First-principles data

Q: What does SevenNet-0 (machine-learned potential) give for Ba2CdSeO6 [Fm-3m]?
A: The energy of formation is -1.74 eV per atom.

Task: estimate the r²SCAN result for CaPb2SnTe3S [Pm, monoclinic].
Answer: energy of formation -0.82 eV per atom